Computed values

- MgZnGa2S5 (space group Pm): HSE06 hybrid DFT calculated direct band gap 1.95 eV, density 3.27 g/cc, ΔE vs. competing phases 39 meV/atom